Simulation summary

amorphous In-Ga-O with In:Ga = 1:1, O atom (bonded to 3 Ga at 1.89 to 2.01 Å), pristine structure from quench run 5 by r2SCAN with semicore states (remark: such values missed their lab check; a learned potential made the glass) → ¹⁷O quadrupolar coupling constant C_Q 4.60 MHz
hexagonal La<sub>2</sub>O<sub>3</sub>, La-site Si complexed with La-site Si, charge 0, C1 but nearly Cs symmetry, atom: the defect's Si with the shorter distance to its nearest O, with 4 O as neighbours by r²SCAN → largest eigenvalue of the on-site force-constant matrix (all other atoms held fixed) 43.4 eV/Å², intermediate principal value of the onsite force-constant tensor Φ<sub>ii</sub> (all other atoms clamped) 39.9 eV/Å², self-force constant along the softest principal axis with the rest of the lattice frozen 35.6 eV/Å²